First-principles data

[HSE06-D3(BJ)//r2SCAN+rVV10 with a ωB97M-V cluster correction] hydroxylated (101) surface of α-cristobalite SiO₂, 4.9 OH nm⁻², all single silanols, reaction O-WCl4* + GeH4 → O-WHCl3* + GeH3Cl (ligand swap with a co-reactant; following O-H* + WCl5 → O-WCl4* + HCl; the grafted W is bonded to one O and one OH of the surface), 1.63 nm² cell (remark: not checked against measurements): ΔE_ads before reaction (negative if bound) = -0.31 eV, reaction energy from separated reactants to separated products = 0.28 eV, energy of the adsorbed products relative to the separated reactants, before desorption = -0.10 eV, product desorption energy = 0.38 eV
[RPBE//r2SCAN+rVV10] Si(100)-(2×1), with one H on each dimer atom, etch step (*Ge)(*Si)(*SiH)SiH + HCl(g) → (*Ge)(*SiH)SiHCl + *SiH (HCl breaking the Si-Si back bond; Ge in place of one of the site's Si neighbours), 1.18 nm² cell (remark: not checked against measurements): adsorption energy of the reactant in the initial state, negative when bound = 0.15 eV